{"formula": "ditellurium bromide", "sg": "C2/m", "xc": "rev-vdW-DF2", "density ρ [g/cm3]": 5.38, "measured": "Te2Br (Pnma): density 5.8 g/cm³ (single crystal, X-ray density, X-ray diffraction)"}
{"formula": "LiTaN2", "sg": "P63/mmc", "case": "no spin", "xc": "r2SCAN meta-GGA", "density ρ [g/cm3]": 8.67, "energy of cohesion [eV per atom]": 5.69, "electronic density of states at the Fermi level N(EF) [per eV per atom]": 0.25}
{"formula": "TaMnNi2", "sg": "I-4m2", "xc": "r2SCAN meta-GGA", "density ρ [g/cm3]": 11.42, "energy relative to competing phases [meV per atom]": 110, "energy of cohesion [eV per atom]": 5.30, "electronic density of states at the Fermi level N(EF) [per eV per atom]": 0.63}
{"formula": "BaRu2Sb2", "sg": "I4/mmm", "xc": "r2SCAN meta-GGA", "density ρ [g/cm3]": 7.86, "energy of cohesion [eV per atom]": 4.47, "electronic density of states at the Fermi level N(EF) [per eV per atom]": 0.32}
{"formula": "FeScSi2O7", "sg": "C2", "xc": "r2SCAN+U", "density ρ [g/cm3]": 3.67, "energy relative to competing phases [meV per atom]": 26}
{"formula": "Al3SbSe4", "sg": "C2/m", "xc": "r2SCAN+rVV10", "density ρ [g/cm3]": 3.86, "energy of cohesion [eV per atom]": 3.92}
{"formula": "SiBPO6", "sg": "C2", "xc": "r2SCAN meta-GGA", "density ρ [g/cm3]": 2.63, "energy relative to competing phases [meV per atom]": 35, "energy of cohesion [eV per atom]": 6.10}
{"formula": "CoMn2ReO6", "sg": "P2_1/c", "xc": "r2SCAN+U", "density ρ [g/cm3]": 7.03, "energy relative to competing phases [meV per atom]": 35}
{"formula": "dihafnium sulfide", "sg": "P6_3/mmc", "case": "NM calculation", "xc": "r2SCAN+rVV10", "density ρ [g/cm3]": 11.22, "energy of cohesion [eV per atom]": 6.68, "electronic density of states at the Fermi level N(EF) [per eV per atom]": 0.371, "measured": "Hf2S (P63/mmc): density 11 g/cm³ (x-ray)"}
{"formula": "K2MgC4", "sg": "P4_2/nnm", "xc": "r2SCAN meta-GGA", "density ρ [g/cm3]": 1.63, "energy of cohesion [eV per atom]": 4.65}
{"formula": "Re4CoB", "sg": "I422", "xc": "r2SCAN meta-GGA", "density ρ [g/cm3]": 18.27, "energy relative to competing phases [meV per atom]": 135, "energy of cohesion [eV per atom]": 6.86, "electronic density of states at the Fermi level N(EF) [per eV per atom]": 0.77}
{"formula": "CsRbSi2", "sg": "C2/c", "xc": "r2SCAN meta-GGA", "density ρ [g/cm3]": 3.04, "energy relative to competing phases [meV per atom]": 12, "energy of cohesion [eV per atom]": 2.83}
{"formula": "MgCoSi", "sg": "Cmcm", "xc": "r2SCAN meta-GGA", "density ρ [g/cm3]": 4.67, "energy relative to competing phases [meV per atom]": 58, "electronic density of states at the Fermi level N(EF) [per eV per atom]": 0.42}
{"formula": "MgGeAsP", "sg": "I2_12_12_1", "xc": "r2SCAN meta-GGA", "density ρ [g/cm3]": 3.61, "energy relative to competing phases [meV per atom]": 13, "energy of cohesion [eV per atom]": 3.34}
{"formula": "ZrTi2Cl6", "sg": "P-31m", "xc": "r2SCAN+rVV10", "density ρ [g/cm3]": 3.54, "energy of cohesion [eV per atom]": 4.50}
{"formula": "zinc-blende InAs", "sg": "F-43m", "xc": "r2SCAN+rVV10", "density ρ [g/cm3]": 5.60, "energy relative to competing phases [meV per atom]": -274, "energy of cohesion [eV per atom]": 3.21, "measured": "density 5.66 g/cm³ (given as specific gravity), cohesive energy 3.13 eV per atom (atomisation enthalpy)"}